Simulation summary

Co6PbSb [P4/mmm]
functional: MACE-MPA-0 (machine-learned potential)
formation energy: 0.28 eV atom⁻¹

monoclinic Rb6ClBr5 [C2/m], (100) plane strained biaxially by +1%, remaining dimensions unchanged
functional: DFT (PBEsol)
remark: doubtful
directionally averaged hole effective mass (harmonic mean): 1.123 m0

monoclinic GeBi2S2Te2 [Cm]
functional: DFT (PBEsol)
formation energy: -0.14 eV atom⁻¹

cubic Si4Ge3C [P-43m], (111) in-plane biaxial strain of +2%
functional: DFT (PBEsol)
volume: 18.5 A^3/atom